Calculated properties

Calculations on Sn4Bi2P (10-11) [R-3m] (film thickness 3.7 Å) with vdW-DF-cx yield an average DOS within approximately ±0.2 eV of the Fermi level of 0.490 states/eV per atom.